(C2H5)C5H5(a) → (C2H5)C5H4(a) + H(a) on iridium (211), EtCpH: 1-ethylcyclopentadiene | harmonic transition-state theory on optB88-vdW//rev-vdW-DF2 (remark: the same calculation in rev-vdW-DF2 missed its lab check on barriers) | log10 of the forward rate constant in s⁻¹ (200 °C): 5.8 | log10 of the forward rate constant in s⁻¹ (300 °C): 7.1 | log10 of the forward rate constant in s⁻¹ (400 °C): 8.0 | log10 of the backward rate constant in s⁻¹ (300 °C, per site at unit coverages): 3.8 | log10 of the reaction probability per collision from the gas (300 °C): 0.0
ZrO2:(Al,Ta) in the polar Pca2₁ phase, on 6.25% and 6.25% of cation sites respectively, cell and ions relaxed to zero stress, single Zr28Al2Ta2O64 SQS cell | HSE06 (remark: not checked against measurements) | lattice constant a: 5.281 Å | lattice constant b: 5.015 Å | lattice constant c: 5.056 Å
the gas-phase dissociative ionization e⁻ + InCl2(NMe2) → InCl2⁺ + NMe2 + 2 e⁻ | r2SCAN-D4//ωB97X-D3(BJ) (remark: not checked against measurements) | thermochemical threshold energy at 0 K: 10.31 eV
cubic cobalt disilicide in Fm-3m, Zr-on-Si substitution | PBEsol + defect scattering theory (remark: not checked against measurements) | residual resistivity in the dilute limit: 15.5 μΩ cm per at.%
reaction MoCl5(g) + 5/2 chd(g) → Mo(s) + 5/2 C6H6(g) + 5 HCl(g), chd: 1,3-cyclohexadiene | ωB97M(2) with measured sublimation enthalpies (remark: the same calculation in ωB97M-V missed its lab check) | reaction enthalpy at 298 K: -1.29 eV
6-atom Ti cluster on the clean buckled-dimer Si(100)-p(2×2) surface | r2SCAN+rVV10 (remark: this method missed its lab check; reactions weren't searched for, so a lower one may exist) | energy of a form that breaks surface bonds, relative to the lowest intact form: -0.40 eV
one Ni atom on free-standing pristine graphene | HSE06+rVV10 on r2SCAN+rVV10 geometries (remark: the same calculation in r2SCAN+rVV10 missed its lab check) | binding energy (at its deepest site, against the free atom, positive if bound): 0.57 eV | energy relative to the free atom (at the transition state for passing through): 8.62 eV
amorphous ternary oxide containing gallium and zinc in a mole ratio of 2 to 1, O atom (bonded to 1 Ga and 2 Zn; 3.52 Å from the defect) at an O vacancy holding one H (charge -1; as H on metal; the missing O was bonded to 2 Ga and 2 Zn; nearest metals Ga at 1.1 Å, Ga at 1.7 Å, Zn at 2.5 Å, Ga at 3.2 Å and Zn at 3.4 Å) | r2SCAN (remark: such values missed their lab check; a learned potential made the glass; metals trap two of the electrons, and in HSE06 such forms are almost never as stable as charge +1; includes a lasting rearrangement of the glass; the sign means little, as η is near 1) | quadrupole coupling C_Q of ¹⁷O: -2.90 MHz | field-gradient asymmetry η: 0.99
aqueous conversion of [Cd(C3H2O4)(H2O)6] (distorted capped trigonal prismatic, singlet, ligand bound by 1 carboxyl O) to [Cd(C3H2O4)(H2O)5] (octahedral, singlet, ligand bound by 1 carboxyl O), balanced by liquid water; ligand, in any protonation state: malonate | LC-ωPBE-D3(BJ)/SMD//B3LYP-D4 with no outer waters (remark: not checked against measurements) | standard Gibbs energy change at 25 °C: -16.4 kJ/mol
N on O's site in amorphous In-Ga oxide (In:Ga = 1:5), at an O site originally bonded to Ga at 1.85 Å, Ga at 1.90 Å, Ga at 1.91 Å | HSE06 (relaxed in HSE06) (remark: a learned potential made the glass; not checked against measurements, and a related check on crystals missed; one site in one model) | reaction energy of filling the O vacancy (negative if favourable) (from ½N2, charge 0 when empty and -1 when filled, Fermi level at the conduction band minimum): -1.91 eV | reaction energy of filling the O vacancy (negative if favourable) (from ½N2, charge +2 when empty and -1 when filled, Fermi level at the conduction band minimum): -2.56 eV
bare Cu(111), reaction AlMe2(OiPr) → C5H12AlO* + H* (by C-H scission; AlMe2(OiPr) = isopropoxodimethylaluminium) at a full inhibitor layer of acetic acid (bound by AcOH → C2H3O2* + ½ H2; 6.7 per nm²), 1.48 nm² cell | r2SCAN+rVV10 (remark: not checked against measurements; the inhibitors move aside, over an unknown barrier) | transition-state energy (relative to the separated reactants): 0.98 eV | activation barrier (from the adsorbed state): 1.76 eV | shift of the transition-state energy by the inhibitor (inhibited less uninhibited surface, each at its best site): 1.72 eV | reaction energy (from the separated reactants to the adsorbed products): 0.07 eV
orthorhombic titanium disilicide in Fddd, In diffusion by exchange with a vacancy, at a Si lattice site with a paired Si vacancy, cell axes ordered a < b < c, rich limits bounded by the pure elements or by spontaneously forming vacancies, no competing compounds included | r2SCAN (remark: this method missed its lab check; diffusion in real samples may be far faster) | activation energy of diffusion with equilibrium vacancies (Ti-rich): 2.11 eV | activation energy of diffusion with equilibrium vacancies (Si-rich): 2.91 eV
4H-SiC in P63mc, Al on Si's site next to a vacancy of C, 4H polytype, charge 0, spin 1/2, on the hexagonal site of C and the quasi-cubic site of Si, about Cs symmetry | DD-PBE0 on HSE06 geometries | net spin on all the Al atoms: 0.03 electrons | net spin on all the C atoms: 0.26 electrons | net spin on all the Si atoms: 0.72 electrons
hexagonal Zr4Al3 intermetallic in P6/mmm, Zr antisite on the Al site | PBEsol + dilute-defect thermodynamics (remark: not checked against measurements) | effective formation energy at low temperature (stoichiometric crystal): 1.39 eV
ferroelectric lithium niobate, Zn-on-Nb substitution | r2SCAN with HSE06 band edges (remark: the carriers may be the host's own; a charge may not be stable) | highest stable charge: 3 e
Ir–F bond breaking in IrF* to yield Ir* and F* on Si-terminated IrSi(011) (crystal axes b < a < c) | optB88-vdW//rev-vdW-DF2 (remark: the same calculation in rev-vdW-DF2 missed its lab check; the saddle has no imaginary mode on a rigid slab; an earlier saddle may be higher) | activation barrier from the adsorbed reactant: 0.51 eV
H-precovered GaN(0001), reaction SiH2(g) + H* → SiH3* (insertion in a surface bond) at a surface Ga atom, H-covered to 0.75 monolayer, 1.05 nm² periodic surface cell | transition-state theory on HSE06-D3(BJ)//r2SCAN+rVV10 (remark: not checked against measurements) | log10 of the rate constant of crossing the barrier in s⁻¹ (from the adsorbed state, 700 °C): 10.4 | log10 of the rate constant of crossing the barrier in s⁻¹ (from the adsorbed state, 900 °C): 10.9 | log10 of the rate constant of crossing the barrier in s⁻¹ (from the adsorbed state, 1100 °C): 11.2
amorphous InGaZnO4 of low density (5.24 g/cm³), O atom (bonded to 1 In, 1 Ga and 1 Zn; 3.69 Å from the defect) at an O vacancy (charge +2; the missing O was bonded to 1 In, 1 Ga and 1 Zn; nearest metals In at 2.5 Å, Zn at 2.7 Å, Ga at 2.8 Å, Zn at 3.0 Å and In at 3.1 Å) | LAK on r2SCAN geometries (remark: such values missed their lab check; a learned potential made the glass) | quadrupole coupling C_Q of ¹⁷O: 4.09 MHz
gaseous IrF5 | ωB97M-V//PBE0-D3(BJ) | energy of the quintet relative to the triplet: 28.1 kJ/mol | energy of the broken-symmetry singlet relative to the triplet: 27.1 kJ/mol
gas-phase reaction ZnH → Zn + H | a collision-limit estimate on r2SCAN-D4//PBE0-D3(BJ) (remark: not checked against measurements) | log10 of an upper bound on the high-pressure rate constant in s⁻¹ (200 °C): 2.2 | log10 of an upper bound on the high-pressure rate constant in s⁻¹ (300 °C): 4.3 | log10 of an upper bound on the high-pressure rate constant in s⁻¹ (400 °C): 5.8
AlCl3 adsorbate on a clean bixbyite In2O3(111) slab, molecular adsorption, coverage 0.56 nm⁻² | ωB97M-V//r2SCAN+rVV10 (remark: not checked against measurements; counts from the monomer, though the vapour can be largely dimers) | adsorption energy (negative if bound): -3.45 eV
bare Co(0001), ordered monolayer of the carboxylic acid C5H10O2 (R-COOH → RCOO* + ½ H2, R = butyl), 5.44 molecules per nm², 2 per cell | rev-vdW-DF2 (remark: this kind of calculation missed its lab check) | monolayer thickness (from the uncoated surface's top atom to the molecules', not counting H): 7.3 Å
gas-phase reaction MoCpMe(CO)3 + H2 → MoHMe(CO)3 + CpH | transition-state theory on ωB97M(2)//PBE0-D3(BJ) (remark: not checked against measurements; the saddle lies below the separated products; oxidative addition wasn't searched) | log10 of the rate per molecule in s⁻¹ under 100 Pa of the co-reactant (200 °C): -24.1 | log10 of the rate per molecule in s⁻¹ under 100 Pa of the co-reactant (300 °C): -19.1 | log10 of the rate per molecule in s⁻¹ under 100 Pa of the co-reactant (400 °C): -15.6
β-gallium oxide in C2/m, Mg-on-Ga substitution next to interstitial H, charge +1, spin 1/2, on the Ga site with 6 O at a mean 2.00 Å, about C1 symmetry, nucleus: Ga with 6 O at 1.93 to 2.11 Å, 2.11 Å from the atom with the most spin | HSE06 (remark: the isotropic part lacks core polarization) | isotropic ⁶⁹Ga hyperfine coupling a: -38.3 MHz | axial ⁶⁹Ga hyperfine coupling b (A∥ = a + 2b): -0.36 MHz